Computed values

[B1WC] Li2HgSiS2Se2 (Fmm2): calculated E_g = 2.33 eV
[DFT-PBEsol] MnB4 (No. 58), uniaxial [001] strain of +0.75%: calculated E_g = 0.00 eV
[DFT-HSE06] Sr2FeCuO4 (C2/m), at 3 GPa: calculated E_g = 2.46 eV
[PBEsol+DMFT] MnP-type MoAs, strained +6.75% in shear between [001] and [010]: calculated E_g = 0.00 eV
[r²SCAN+D3(BJ)] Pt2HfSe4Te2 (No. 8) (remark: doubtful: the gap is so narrow that the bands may be crossed or inverted): calculated E_g = 0.12 eV
[PBE0] Cd2Zn3MgS2Se4 (No. 8): calculated E_g = 2.79 eV
[DFT-HSE06] Al2InVBa2S8 (No. 111), in the Sr2VInAl2S8 lattice: calculated E_g = 2.64 eV
[DFT-r2SCAN] LaAl5Sr4 (No. 123), in the Sr4Mg5La lattice: calculated E_g = 0.00 eV
[DFT-HSE06] Co4VHf3 (No. 123), (001) biaxial strain, ε = +1%: calculated E_g = 0.00 eV
[evGW0@PBEsol] ZnHF (No. 31), in the MgHF lattice: calculated E_g = 3.84 eV
[HSEsol] BiInAu2 (No. 123), ε = -2.25% along [100], all other strain components zero: calculated E_g = 0.00 eV
[HSEsol] GaCo6Cu5 (No. 65) (remark: doubtful: it relaxed to a cell whose proportions differ from the given one's by over 8%): calculated E_g = 0.00 eV
[DFT-HSE06] HfAc2N2S2 (No. 139): calculated E_g = 1.98 eV
[WC] SnIn4Au3 (No. 99): calculated E_g = 0.00 eV
[DFT-HSE06] MoTa2Se4Te2 (No. 156), (0001) biaxial strain, ε = +4.5%: calculated E_g = 0.00 eV
[DFT-HSE06] CdLi2SiSe2Te2 (No. 42): calculated E_g = 1.82 eV
[DSH] scheelite-type SrMoO4 (I41/a), at 4 GPa: calculated E_g = 6.87 eV
[SCAN] spinel Ni2GeO4: calculated E_g = 2.24 eV
[GW (G0W0@r²SCAN)] C8H8OS2 (No. 2), (001) biaxial strain, ε = +0.5%: calculated E_g = 3.98 eV
[DD-RSH-CAM] Cu2KRb3Sb2 (No. 6): calculated E_g = 1.98 eV
[PBEsol+DMFT] Fe4TiMg (No. 216), uniaxial [111] strain of -0.5%: calculated E_g = 0.00 eV
[WC] VNbIn2O8 (No. 3): calculated E_g = 2.13 eV
[DFT-HSE06] Pd4Co4Mn (No. 139), in the MnCo4Ni4 lattice: calculated E_g = 0.00 eV
[DFT-HSE06] CuNpSe2 (No. 14): calculated E_g = 0.76 eV